DFT results

Germanium incorporated on the gallium sublattice (Ge_{Ga}) in monoclinic Ga₂O₃ (tetrahedral Ga site, charge +1) was studied in DFT-PBEsol, where its interatomic separation r(Ge-O) for the 3 O atoms closest to Ge equals 1.79 Å, its Ge–O bond-stretching force constant (3 nearest O neighbours) equals 18.5 eV/Å², its Ge–O distance (4th nearest O atom) equals 1.81 Å and its Ge–O stretching force constant for the 4th nearest O atom equals 16.0 eV/Å².